| Crystal | Space group | Theory | Absorption of a small sphere in water (400 to 700 nm) [μm²/μm³] | Absorption of a small sphere in water (700 to 1350 nm) [μm²/μm³] |
|---|---|---|---|---|
| NiZr3Sc3Te2 | P-62m, no. 189 | r2SCAN meta-GGA | 16 | 6.0 |
| Ag3CaSr2 | P-3m1, no. 164 | r2SCAN meta-GGA | 35 | 13 |
| NiScB4 | I4/mmm, no. 139 | r2SCAN meta-GGA | 16 | 5.9 |
| NiFeCr2 | Pmmm, no. 47 | r2SCAN meta-GGA | 10 | 3.1 |
| Zn3Cu2Pd4 | P-3m1, no. 164 | r2SCAN meta-GGA | 23 | 4.3 |
| NbTiBa2O6 | Fm-3m, no. 225 | r2SCAN+U | 0.90 | 28 |
| cubic Laves phase dysprosium dialuminide | - | r2SCAN meta-GGA | 12 | 4.1 |
| Ni4Nb5P4 | I4/m, no. 87 | r2SCAN meta-GGA | 12 | 4.3 |
| PdCaSrSi3 | Fmmm, no. 69 | r2SCAN meta-GGA | 14 | 8.3 |
| IrFe2Zr3 | P4/mmm, no. 123 | r2SCAN meta-GGA | 13 | 4.6 |
| Al2Ti4ON | P-3m1, no. 164 | r2SCAN meta-GGA | 15 | 4.9 |
| PtPd2 | I4/mmm, no. 139 | r2SCAN meta-GGA | 13 | 2.4 |